Simulation summary

Within DFT (LDA), ScHfCu (I4mm, tetragonal) is found to have a mean density of states in a window of roughly ±0.4 eV centred on E_F of 1.157 states/eV per atom. Within r²SCAN+D3(BJ)+SOC, TiAuAl (Cmcm, orthorhombic) (remark: doubtful: the average over energy may be far from the value at the Fermi level itself, and can even change the other way) is found to have a mean density of states in a window of roughly ±0.4 eV centred on E_F of 0.748 states/eV per atom. Within SOGGA, a neutral La vacancy in La2CoPdC (P4/mmm) (30-atom cell) is found to have a mean density of states in a window of roughly ±0.4 eV centred on E_F of 0.570 states/eV per atom. Within hybrid DFT (HSE06), the point defect Ga_{As} in Y6MnAs2 (P31m, trigonal) (1 in every 6 substituted) is found to have a mean density of states in a window of roughly ±0.4 eV centred on E_F of 0.385 states/eV per atom, a spin polarization P close to the Fermi level of 20.89 %, a total magnetic moment per cell of 3.77 μB and a largest local magnetic moment (spin contribution) of 3.922 μB. Within hybrid DFT (HSE06), the neutral point defect Bi_{Sb} in BiSbAs2 (Pm, monoclinic) (32-atom supercell) is found to have a mean density of states in a window of roughly ±0.4 eV centred on E_F of 0.100 states/eV per atom. Ti6VCrMn8 (I4/mmm, tetragonal) was studied in DFT (LDA) (remark: doubtful: the average over energy may be far from the value at the Fermi level itself, and can even change the other way), where its mean density of states in a window of roughly ±0.4 eV centred on E_F equals 0.913 states/eV per atom. Si substituting for Sn in Gd3SnO (C222) (1 in 6) was studied in DFT-PBEsol, where its mean density of states in a window of roughly ±0.4 eV centred on E_F equals 1.325 states/eV per atom, its spin polarization P close to the Fermi level equals 1.10 %, its total magnetic moment per cell equals 0.188 μB and its largest local magnetic moment (spin contribution) equals 6.908 μB. Within DFT-PBEsol, Au3AgIn3Sn (Pmm2, orthorhombic) is found to have a mean density of states in a window of roughly ±0.4 eV centred on E_F of 0.308 states/eV per atom. The point defect Pt_{Co} (site 5 of 7) in Co7NiCu4 (P3m1, trigonal) (Pt doping level: 14.3%) was studied in AM05, where its mean density of states in a window of roughly ±0.4 eV centred on E_F equals 0.886 states/eV per atom, its spin polarization P close to the Fermi level equals -46.94 %, its total magnetic moment per cell equals 10.13 μB and its largest local magnetic moment (spin contribution) equals 1.693 μB. Within r²SCAN+SOC, the neutral point defect Va_{Sc} in MgSc2ZrO (P4/mmm, tetragonal) (40-atom supercell) is found to have a mean density of states in a window of roughly ±0.4 eV centred on E_F of 0.624 states/eV per atom. Within HISS, Ta2NbWC3 (R3m) is found to have a mean density of states in a window of roughly ±0.4 eV centred on E_F of 0.278 states/eV per atom. The neutral point defect Va_{Ir} in Sr2IrZn (R3m, rhombohedral) (28-atom supercell) was studied in hybrid DFT (HSE06), where its mean density of states in a window of roughly ±0.4 eV centred on E_F equals 0.502 states/eV per atom. TiMoMn4 (F-43m, cubic) was studied in DFT-PBEsol, where its mean density of states in a window of roughly ±0.4 eV centred on E_F equals 1.432 states/eV per atom. Within DFT-PBEsol, Ti2IrCo2NiAl2 (P-4m2, tetragonal) (remark: doubtful: the average over energy may be far from the value at the Fermi level itself, and can even change the other way) is found to have a mean density of states in a window of roughly ±0.4 eV centred on E_F of 0.635 states/eV per atom. CoPtPdCu (P4mm) was studied in SOGGA11, where its mean density of states in a window of roughly ±0.4 eV centred on E_F equals 0.969 states/eV per atom, its spin polarization P close to the Fermi level equals -48.85 % and its largest local magnetic moment (spin contribution) equals 1.961 μB. The neutral point defect Va_{Ni} (site 4 of 4) in Fe4CoPdNi2 (Pm, monoclinic) (48-atom supercell) was studied in DFT-PBEsol, where its mean density of states in a window of roughly ±0.4 eV centred on E_F equals 0.851 states/eV per atom, its spin polarization P close to the Fermi level equals -54.80 %, its total magnetic moment per cell equals 84.77 μB and its largest local magnetic moment (spin contribution) equals 2.822 μB.